Calculated properties

With CCSD(T)//ωB97X-D3(BJ), we obtain for the process Ga(O)H(g) + e⁻ → GaH(g) + O⁺(g) + 2e⁻ (remark: not checked against measurements) a reaction threshold energy from thermochemistry at 0 K of 17.91 eV.
Calculations on the gas-phase dissociative ionization e⁻ + TaFCl2 → TaCl2⁺ + F + 2 e⁻ with ωB97M-V//ωB97X-D3(BJ) (remark: not checked against measurements; a ground state's spin is unsure; spin-contaminated) yield a reaction threshold energy from thermochemistry at 0 K of 14.28 eV.
With B2GP-PLYP-D3(BJ)//ωB97X-D3(BJ), we obtain for the gas-phase ion-pair formation e⁻ + ZnMe(SiH3) → Zn(SiH3)⁺ + CH3⁻ + e⁻ (remark: not checked against measurements) a reaction threshold energy from thermochemistry at 0 K of 9.77 eV.
Calculations on the gas-phase dissociative electron attachment e⁻ + 2-C5F8 → CF3CF2CCCF2⁻ + F (parent molecule: octafluoro-2-pentyne) with PBE0-D3(BJ)//ωB97X-D3(BJ) (remark: not checked against measurements) yield a reaction threshold energy from thermochemistry at 0 K of 2.44 eV.